Simulation summary

Calculations on Ge2 Li3 Pt2 (R3̄m) with r2SCAN meta-GGA yield a field gradient Vzz (Ge) of 8.50 ×10²¹ V/m², a field gradient's asymmetry (Ge) of 0.00, a quadrupole coupling size (Ge) of 40.3 MHz and a highest NQR line (Ge) of 6.72 MHz.
With r2SCAN meta-GGA, we obtain for Ag2 Ca3 Ga9 (Immm) a field gradient Vzz (Ag) of -0.95 ×10²¹ V/m² and a field gradient's asymmetry (Ag) of 0.95.
Calculations on Cs3 Li1 Np3 Se8 (R3̄m) with r2SCAN+rVV10 yield a field gradient Vzz (Cs) of -12.2 ×10²¹ V/m², a field gradient's asymmetry (Cs) of 0.62, a quadrupole coupling size (Cs) of 1.01 MHz, a highest NQR line (Cs) of 0.209 MHz, a field gradient Vzz (Li) of 0.024 ×10²¹ V/m² and a field gradient's asymmetry (Li) of 0.08.
Calculations on Ge1 O6 Pd1 Sb1 (C2/c) with r2SCAN meta-GGA yield a field gradient Vzz (Ge) of 4.32 ×10²¹ V/m², a field gradient's asymmetry (Ge) of 0.31, a quadrupole coupling size (Ge) of 20.5 MHz, a highest NQR line (Ge) of 3.39 MHz, a field gradient Vzz (Sb) of -9.60 ×10²¹ V/m² and a field gradient's asymmetry (Sb) of 0.88.
With r2SCAN meta-GGA, we obtain for YMnAl4 (Pmma) a field gradient Vzz (Y) of 4.86 ×10²¹ V/m², a field gradient's asymmetry (Y) of 0.60, a field gradient Vzz (Mn) of -0.82 ×10²¹ V/m², a field gradient's asymmetry (Mn) of 0.84, a quadrupole coupling size (Mn) of 6.56 MHz and a highest NQR line (Mn) of 1.78 MHz.
Calculations on Al1 Fe1 Si1 (I4mm) with r2SCAN meta-GGA yield a field gradient Vzz (Si) of -0.69 ×10²¹ V/m² and a field gradient's asymmetry (Si) of 0.00.
Calculations on Au1 La1 Si1 (P6̄m2) with r2SCAN meta-GGA yield a field gradient Vzz (La) of -4.63 ×10²¹ V/m², a field gradient's asymmetry (La) of 0.00, a quadrupole coupling size (La) of 23.1 MHz, a highest NQR line (La) of 4.94 MHz, a field gradient Vzz (Si) of -1.51 ×10²¹ V/m² and a field gradient's asymmetry (Si) of 0.00.
With r2SCAN+U, we obtain for Li4FeSi2O7 (Cc) a field gradient Vzz (Fe) of 16.7 ×10²¹ V/m² and a field gradient's asymmetry (Fe) of 0.79.
With r2SCAN+rVV10, we obtain for Ag2 Al1 Cl6 (C2/c) a field gradient Vzz (Ag) of 7.47 ×10²¹ V/m², a field gradient's asymmetry (Ag) of 0.34, a field gradient Vzz (Al) of -0.70 ×10²¹ V/m², a field gradient's asymmetry (Al) of 0.69, a quadrupole coupling size (Al) of 2.49 MHz and a highest NQR line (Al) of 0.694 MHz.
With r2SCAN meta-GGA, we obtain for MgRhB (P6222) a field gradient Vzz (Rh) of 5.69 ×10²¹ V/m², a field gradient's asymmetry (Rh) of 0.19, a field gradient Vzz (B) of 1.30 ×10²¹ V/m², a field gradient's asymmetry (B) of 0.06, a quadrupole coupling size (B) of 1.27 MHz and a highest NQR line (B) of 0.637 MHz.
Calculations on Ga3 In1 Pd4 Y2 (P4̄m2) with r2SCAN meta-GGA yield a field gradient Vzz (Y) of 4.25 ×10²¹ V/m², a field gradient's asymmetry (Y) of 0.13, a field gradient Vzz (In) of -9.71 ×10²¹ V/m², a field gradient's asymmetry (In) of 0.00, a quadrupole coupling size (In) of 181 MHz and a highest NQR line (In) of 30.2 MHz.
With r2SCAN meta-GGA, we obtain for Co1 Si3 Y1 (I4mm) a field gradient Vzz (Y) of 2.18 ×10²¹ V/m², a field gradient's asymmetry (Y) of 0.00, a field gradient Vzz (Co) of -1.58 ×10²¹ V/m², a field gradient's asymmetry (Co) of 0.00, a quadrupole coupling size (Co) of 16.0 MHz and a highest NQR line (Co) of 3.43 MHz.
With r2SCAN meta-GGA, we obtain for La4CoSnBi (Cmcm) a field gradient Vzz (Bi) of -6.35 ×10²¹ V/m², a field gradient's asymmetry (Bi) of 0.20, a quadrupole coupling size (Bi) of 64.8 MHz and a highest NQR line (Bi) of 10.8 MHz.
Calculations on As3 Ba1 Fe3 (P2₁/m) with r2SCAN meta-GGA yield a field gradient Vzz (Ba) of 5.50 ×10²¹ V/m², a field gradient's asymmetry (Ba) of 0.59, a quadrupole coupling size (Ba) of 31.4 MHz and a highest NQR line (Ba) of 16.6 MHz.
Calculations on Al2 Au3 Pd2 (C2/m) with r2SCAN meta-GGA yield a field gradient Vzz (Pd) of 5.06 ×10²¹ V/m², a field gradient's asymmetry (Pd) of 0.34, a quadrupole coupling size (Pd) of 80.7 MHz, a highest NQR line (Pd) of 23.7 MHz, a field gradient Vzz (Al) of 1.05 ×10²¹ V/m² and a field gradient's asymmetry (Al) of 0.72.
Calculations on BaLa2(Te3O8)(TeO3)2 (C2/c) with r2SCAN meta-GGA yield a field gradient Vzz (Ba) of -10.3 ×10²¹ V/m², a field gradient's asymmetry (Ba) of 0.62, a quadrupole coupling size (Ba) of 58.8 MHz, a highest NQR line (Ba) of 31.2 MHz, a field gradient Vzz (La) of 4.19 ×10²¹ V/m² and a field gradient's asymmetry (La) of 0.96.
Calculations on BaIrAl2 (R-3m) with r2SCAN meta-GGA yield a field gradient Vzz (Ba) of -14.1 ×10²¹ V/m², a field gradient's asymmetry (Ba) of 0.00, a quadrupole coupling size (Ba) of 80.5 MHz, a highest NQR line (Ba) of 40.3 MHz, a field gradient Vzz (Al) of 4.71 ×10²¹ V/m² and a field gradient's asymmetry (Al) of 0.00.
Calculations on In2 Sc5 Te2 (Cmce) with r2SCAN meta-GGA yield a field gradient Vzz (In) of 7.88 ×10²¹ V/m², a field gradient's asymmetry (In) of 0.00, a quadrupole coupling size (In) of 147 MHz, a highest NQR line (In) of 24.5 MHz, a field gradient Vzz (Te) of 2.94 ×10²¹ V/m² and a field gradient's asymmetry (Te) of 0.62.
With r2SCAN meta-GGA, we obtain for hexagonal perovskite Ba₃MgRu₂O₉ a field gradient Vzz (Mg) of 0.27 ×10²¹ V/m², a field gradient's asymmetry (Mg) of 0.00, a quadrupole coupling size (Mg) of 1.32 MHz, a highest NQR line (Mg) of 0.395 MHz, a field gradient Vzz (Ru) of -0.76 ×10²¹ V/m² and a field gradient's asymmetry (Ru) of 0.00.
With r2SCAN+rVV10, we obtain for S4 Sn1 Tl4 (P2₁/c) a field gradient Vzz (Sn) of 1.85 ×10²¹ V/m² and a field gradient's asymmetry (Sn) of 0.72.
Calculations on As2 O8 Pb3 (R3̄m) with r2SCAN meta-GGA yield a field gradient Vzz (As) of -0.035 ×10²¹ V/m², a field gradient's asymmetry (As) of 0.00, a quadrupole coupling size (As) of 0.265 MHz and a highest NQR line (As) of 0.133 MHz.
With r2SCAN meta-GGA, we obtain for Ag3 Ca1 Zn2 (Cmcm) a field gradient Vzz (Ca) of 1.52 ×10²¹ V/m², a field gradient's asymmetry (Ca) of 0.78, a quadrupole coupling size (Ca) of 1.50 MHz, a highest NQR line (Ca) of 0.301 MHz, a field gradient Vzz (Zn) of -1.69 ×10²¹ V/m² and a field gradient's asymmetry (Zn) of 0.93.
With r2SCAN meta-GGA, we obtain for Ni1 Zn6 (Cmcm) a field gradient Vzz (Ni) of -0.67 ×10²¹ V/m², a field gradient's asymmetry (Ni) of 0.14, a quadrupole coupling size (Ni) of 2.63 MHz and a highest NQR line (Ni) of 1.32 MHz.
Calculations on Ba2AuZn7 (P-4m2) with r2SCAN meta-GGA yield a field gradient Vzz (Ba) of -3.00 ×10²¹ V/m², a field gradient's asymmetry (Ba) of 0.55, a quadrupole coupling size (Ba) of 17.1 MHz and a highest NQR line (Ba) of 8.97 MHz.
Calculations on As1 Ba4 O1 P1 (Cmcm) with r2SCAN+rVV10 yield a field gradient Vzz (O) of 5.18 ×10²¹ V/m², a field gradient's asymmetry (O) of 0.00, a quadrupole coupling size (O) of 3.20 MHz and a highest NQR line (O) of 0.961 MHz.
Calculations on TlMgRu2O8 (C2/m) with r2SCAN meta-GGA yield a field gradient Vzz (Ru) of -2.14 ×10²¹ V/m², a field gradient's asymmetry (Ru) of 0.85, a quadrupole coupling size (Ru) of 23.8 MHz and a highest NQR line (Ru) of 6.46 MHz.
With r2SCAN+rVV10, we obtain for WMo3Te2S6 (P-6m2) a field gradient Vzz (W) of -19.3 ×10²¹ V/m², a field gradient's asymmetry (W) of 0.00, a field gradient Vzz (Te) of -19.8 ×10²¹ V/m² and a field gradient's asymmetry (Te) of 0.00.
With r2SCAN meta-GGA, we obtain for As1 Ca1 H1 O4 (P2/c) a field gradient Vzz (Ca) of -2.09 ×10²¹ V/m², a field gradient's asymmetry (Ca) of 0.30, a quadrupole coupling size (Ca) of 2.07 MHz, a highest NQR line (Ca) of 0.439 MHz, a field gradient Vzz (H) of -0.41 ×10²¹ V/m² and a field gradient's asymmetry (H) of 0.93.
With r2SCAN+rVV10, we obtain for Ba1 Br2 H6 N2 (R3̄m) a field gradient Vzz (Ba) of -8.40 ×10²¹ V/m², a field gradient's asymmetry (Ba) of 0.00, a quadrupole coupling size (Ba) of 47.9 MHz, a highest NQR line (Ba) of 24.0 MHz, a field gradient Vzz (N) of -7.03 ×10²¹ V/m² and a field gradient's asymmetry (N) of 0.00.
Calculations on Ag1 Ca1 Sb1 (P6₃/mmc) with r2SCAN+rVV10 yield a field gradient Vzz (Ca) of 0.23 ×10²¹ V/m², a field gradient's asymmetry (Ca) of 0.00, a quadrupole coupling size (Ca) of 0.231 MHz, a highest NQR line (Ca) of 0.050 MHz, a field gradient Vzz (Ag) of 13.6 ×10²¹ V/m² and a field gradient's asymmetry (Ag) of 0.00.
Calculations on Hf2 Sb2 Ti3 (C2/m) with r2SCAN meta-GGA yield a field gradient Vzz (Hf) of 13.8 ×10²¹ V/m², a field gradient's asymmetry (Hf) of 0.66, a quadrupole coupling size (Hf) of 1121 MHz, a highest NQR line (Hf) of 229 MHz, a field gradient Vzz (Sb) of 8.50 ×10²¹ V/m² and a field gradient's asymmetry (Sb) of 0.38.
With r2SCAN meta-GGA, we obtain for Ag3 Ga2 Sc4 (C2/m) a field gradient Vzz (Ga) of 4.88 ×10²¹ V/m², a field gradient's asymmetry (Ga) of 0.00, a quadrupole coupling size (Ga) of 20.2 MHz and a highest NQR line (Ga) of 10.1 MHz.